| Formula | Space group | System | Functional | Remark | Formation enthalpy [eV] |
|---|---|---|---|---|---|
| tetragonal SrZn2GeSi | I4mm | neutral Si vacancy, relative to the pure elements, supercell of 25 atoms | r²SCAN | - | 1.04 |
| tetragonal WMoAl2 | P4mm | neutral Mo vacancy, relative to the pure elements, supercell of 32 atoms | PET-OMat-S (machine-learned potential) | - | 3.20 |
| tetragonal La2SbTe3 | P4/nmm | neutral Te vacancy (site 3 of 3), relative to the pure elements, supercell of 24 atoms | PBEsol | doubtful | 2.96 |
| Y6NiSn2 | P-62m | neutral Ni-on-Sn antisite, 27-atom cell, from the pure elements | PBEsol | - | 1.78 |
| triclinic SrBiBS4 | P-1 | neutral H in an interstitial position, relative to the pure elements, supercell of 28 atoms | vdW-DF-cx | doubtful: it includes the strain energy of another functional's geometry | 1.08 |
| trigonal Fe3B7O13Cl boracite | - | neutral B vacancy (site 2 of 3), relative to the pure elements, supercell of 48 atoms | r²SCAN | - | 6.05 |
| cubic YCu6O8 | Fm-3m | neutral O vacancy, relative to the pure elements, supercell of 60 atoms | MACE-MPA-0 (machine-learned potential) | - | 2.21 |
| cubic La2ZnGe | Fm-3m | neutral antisite Zn on the La sublattice, relative to the pure elements, supercell of 32 atoms | PBEsol | - | 1.14 |
| monoclinic CaPd6In6 | C2/m | neutral antisite Pd on the In sublattice (14-fold site), relative to the pure elements, supercell of 26 atoms | SevenNet-l3i5 (machine-learned potential) | - | 0.16 |
| YPt2Pd | P4/mmm | neutral Pd interstitial, 32-atom cell, from the pure elements | HSE06 | doubtful: it includes the strain energy of another functional's geometry | 2.04 |
| hexagonal WMo4N5 | P-6m2 | neutral Mo vacancy (site 1 of 2), relative to the pure elements, supercell of 40 atoms | HSE06 | doubtful: it includes the strain energy of another functional's geometry | -1.02 |
| HfTi2SiO8 | Cmm2 | neutral Hf-on-Ti antisite (site 1 of 2), 48-atom cell, from the pure elements | HSE06 | - | -0.94 |